DFT results

| formula | case | theory | remark | O Bader charge (ground state) [e] | final-state Bader charge of O, including the core-hole charge [e] |
|---|---|---|---|---|---|
| clean amorphous InGaZnO4 surface | surface O atom (bonded to Ga, and to C of the adsorbate; 0.4 Å above the adsorbate-free surface's top heavy atom) beside intact adsorbed W(CO)6, θ = 0.86 nm⁻² | r2SCAN on r2SCAN+rVV10 geometries | one small patch, and a learned potential made the glass; a bond of the surface opens | -1.23 | -0.72 |